crystal; case; method; length of the newly formed Zn-N bond in the product [angstrom]; length of the newly formed C-In bond in the product [angstrom]
clean InN (10-10); "reaction Zn(C2H5)2(g) → ZnC2H5* + C2H5* (dissociative adsorption; ZnC2H5 goes to the N atom and C2H5 to the In atom) at two bonded surface atoms (bare In and bare N), 1.61 nm² simulation cell"; r2SCAN+rVV10; 1.84; 2.19